Al6PdLa2 (space group P-3m1) by r²SCAN => DOS near E_F (about ±0.2 eV) 0.556 states/eV per atom
WGe2 (space group I4/mmm), +2% biaxial strain in the (001) plane, other dimensions held by OFR2 => DOS near E_F (about ±0.2 eV) 0.248 states/eV per atom, ⟨v_F⟩ 4.197 10⁵ m/s, strain-induced change in total energy 14.52 meV/atom, mean in-plane stress (negative in compression) 8.515 GPa
β-V2N (space group P-31m) by r²SCAN => DOS near E_F (about ±0.2 eV) 0.519 states/eV per atom
RhNb3 (space group Pm-3n), +1% [110] uniaxial strain, lateral dimensions fixed by HSE => DOS near E_F (about ±0.2 eV) 0.389 states/eV per atom, strain-induced change in total energy 1.829 meV/atom, uniaxial tensile stress (negative in compression) 3.448 GPa
Ba2Au2Zn (space group Immm) by WC => DOS near E_F (about ±0.2 eV) 0.500 states/eV per atom
YAl2 (space group P6/mmm), +2% biaxial strain in the (0001) plane, other dimensions held by r²SCAN => DOS near E_F (about ±0.2 eV) 0.402 states/eV per atom, ⟨v_F⟩ 6.161 10⁵ m/s, mean in-plane stress (negative in compression) 3.931 GPa
SnAg2Au3 (space group R32), with the lattice vectors of Au3In2Sn by optB86b-vdW => DOS near E_F (about ±0.2 eV) 0.362 states/eV per atom
Mg2YPd2 (space group I4/mmm) by HSE => DOS near E_F (about ±0.2 eV) 0.435 states/eV per atom
Pb3C2Ge (space group Imm2) by MS1 => DOS near E_F (about ±0.2 eV) 0.166 states/eV per atom
Al4CuIr3 (space group P4/mmm), with the lattice vectors of Co3CuAl4 by LAK => DOS near E_F (about ±0.2 eV) 0.168 states/eV per atom
BaPdGa3 (space group I4mm) by HSE => DOS near E_F (about ±0.2 eV) 0.384 states/eV per atom
Ag6Si (space group C2/m) by GGA-PBEsol => DOS near E_F (about ±0.2 eV) 0.247 states/eV per atom, G_H 26.99 GPa, Hill-averaged Young's modulus 75.21 GPa, ν_H 0.393, polycrystalline longitudinal elastic wave velocity v_l 3.958 km s⁻¹, isotropic aggregate V_S 1.660 km s⁻¹
RuCoNbSi2 (space group I-4m2) by r²SCAN+rVV10 => DOS near E_F (about ±0.2 eV) 0.531 states/eV per atom
Pd3ScMg2 (space group P4/mmm) by r²SCAN => DOS near E_F (about ±0.2 eV) 0.445 states/eV per atom
In4PN2Sb (space group P-4m2) by r²SCAN+SOC => DOS near E_F (about ±0.2 eV) 0.225 states/eV per atom
ZnNb4SiC2 (space group P-6m2), with the lattice vectors of Nb4ZnAlC2 by N12 => DOS near E_F (about ±0.2 eV) 0.513 states/eV per atom